## AuPd3 (Cmmm, No. 65), under an applied pressure of 1.5 GPa
OFR2 results
volume: 15 Å³/atom

## MgMoZr2 (P4/mmm, No. 123), +0.75% strain applied along the [001] axis
r2SCAN+rVV10 results
volume: 20 Å³/atom